strontium monogermanide (space group Pnma, orthorhombic) was studied in r²SCAN, where its formation energy equals -0.7 eV per atom.
Within r2SCAN+rVV10, AcF<sub>6</sub>La (space group Pmma, orthorhombic) is found to have a magnetization M of 0.0 μB per atom.